At the MACE-MPA-0+D3(BJ) (machine-learned potential) level, triclinic Al3 As2 Ga2 In1 P4 (space group P1) shows a ΔH_f of -0.41 eV per atom.
According to HSE06@PBE, NaLiPtH4 (space group I-4m2) has a calculated band gap of 3.24 eV.
At the SevenNet-l3i5 (machine-learned potential) level, trigonal C1 N2 Ti2 V1 (space group P3m1) shows a ΔH_f of -1.29 eV per atom.
According to DFT (PBE), the (0001) surface of Pt2Ni (space group P-3m1) (6.5 Å film) has a magnetic moment per atom of 0.54 μB per atom.
According to RPBE, tetragonal As2 Co2 Sr1(101) (space group I4/mmm) (11.3 Å slab) (remark: doubtful: it includes the strain energy of another functional's geometry) has a surface energy γ of 0.75 J m⁻².
At the EAM (force field) level, orthorhombic Re1 W2(001) (space group Fmmm) (6.6 Å slab) shows a surface energy γ of 2.50 J m⁻².
At the AM05 level, Hf2CSn MAX phase (space group P63/mmc) (remark: doubtful) shows a density of states within about 0.4 eV of the Fermi energy of 0.351 states/eV per atom.
According to DFT (PBE), monoclinic Ga1 In1 Sb2(010) (space group Cm) (8.7 Å slab) has a WF of 4.29 eV.